Simulation summary

[r²SCAN] Li4MnS8Sc3 (R-3m, No. 166): volume = 17.5 Å³/atom
[r²SCAN] GaLa10Si5 (C2, No. 5): volume = 28.7 Å³/atom